rutile GeO2 in P42/mnm, +2% biaxial strain in the (100) plane | MACE-MPA-0 (machine-learned potential) | strain energy 9.043 meV/atom | mean in-plane stress σ_∥ (positive = tensile) 7.385 GPa
LiAsF6 in No. 148, under biaxial strain of +0.8% in the (0001) plane | r2SCAN meta-GGA (remark: doubtful: the pseudopotential, basis or grid may have caused an error) | strain energy -0.246 meV/atom | mean in-plane stress σ_∥ (positive = tensile) 0.266 GPa
Nb2AsP in No. 7, uniaxially strained by -0.5% along [100] | PET-OMAD-S (machine-learned potential) | strain energy 0.420 meV/atom | uniaxial stress (+ tensile, − compressive) -1.584 GPa
CuPt-ordered Ga2AsSb, uniaxially strained by +3% along [0001] | r2SCAN meta-GGA | strain energy 8.105 meV/atom | uniaxial stress (+ tensile, − compressive) 3.415 GPa
CsScCl4 in No. 137, under biaxial strain of -2% in the (001) plane | PET-MAD-S 1.6 (machine-learned potential) | strain energy 2.005 meV/atom | mean in-plane stress σ_∥ (positive = tensile) -0.445 GPa
In6GaTe6Se in No. 160, under biaxial strain of +2% in the (0001) plane | PET-MAD-S 1.6 (machine-learned potential) | strain energy 4.184 meV/atom | mean in-plane stress σ_∥ (positive = tensile) 1.106 GPa
LaY3Pt4Bi4 in Cm, +1.2% biaxial strain in the (001) plane | PET-OMAD-S (machine-learned potential) | strain energy 3.508 meV/atom | mean in-plane stress σ_∥ (positive = tensile) 1.805 GPa
4H-Ge in No. 194, (0001) in-plane biaxial strain of +2.25%, no out-of-plane cell relaxation | Tersoff (force field) | strain energy 13.29 meV/atom | mean in-plane stress σ_∥ (positive = tensile) 3.973 GPa
CdSn3S4 in No. 166, uniaxial ε_[0001] = +3%, ε_⊥ = 0 | DFT (PBE) | strain energy 5.258 meV/atom | uniaxial stress (+ tensile, − compressive) 2.448 GPa
C14 Laves phase TiFe2, uniaxial ε_[11-20] = +3%, ε_⊥ = 0 | EAM (force field) | strain energy 10.67 meV/atom | uniaxial stress (+ tensile, − compressive) 8.277 GPa
ZnS in No. 186, shear strain of +2.25% between the [1-100] and [0001] directions | SevenNet-0 (machine-learned potential) | strain energy 0.882 meV/atom | shearing stress (τ) 0.618 GPa
MoTe2, ultrathin sheet, biaxial in-plane strain ε = +3% | DFT (PBE) | strain energy 19.66 meV/atom | avg. in-plane σ_2D (tension > 0) 2.722 N/m
ZrSiC2 in P3m1, +1.6% biaxial strain in the (0001) plane | PET-OMat-S (machine-learned potential) | strain energy 6.570 meV/atom | mean in-plane stress σ_∥ (positive = tensile) 4.724 GPa
BaSrTi2O6 in No. 225, uniaxial ε_[001] = -3%, ε_⊥ = 0 | CHGNet 0.3.0 (machine-learned potential) | strain energy 10.68 meV/atom | uniaxial stress (+ tensile, − compressive) -9.428 GPa
ScAlO3 in No. 12, under biaxial strain of -0.75% in the (001) plane | PET-OMAD-S (machine-learned potential) | strain energy 1.231 meV/atom | mean in-plane stress σ_∥ (positive = tensile) -2.516 GPa
Al3GaP4 in P-43m, +1.5% uniaxial strain along [001] | DFT (PBEsol) | strain energy 1.259 meV/atom | uniaxial stress (+ tensile, − compressive) 1.336 GPa